Mo(CO)6 adsorbed on a full inhibitor layer of benzotriazole (bound by benzotriazole → C6H4N3* + ½ H2; 5.0 per nm²), less one molecule per cell, on clean TiN(100) (1.78 nm² supercell) was studied in r2SCAN+rVV10, where its d(O_mol···H_inh), shortest equals 2.44 Å, its height of the precursor Mo atom above the topmost heavy atom of the undisturbed layer equals 3.5 Å and its net Bader charge of the adsorbed molecule equals -0.02 e.

Within r2SCAN+rVV10, tricarbonyl(trimethylenemethane)ruthenium adsorbed on a full inhibitor layer of 1,2-ethanedithiol (bound by ethanedithiol → C2H5S2* + ½ H2; 3.2 per nm²) on clean ruthenium (0001) surface (1.57 nm² supercell) is found to have a d(O_mol···H_inh), shortest of 2.46 Å, a height of the precursor Ru atom above the topmost heavy atom of the undisturbed layer of 3.2 Å and a net Bader charge of the adsorbed molecule of -0.05 e.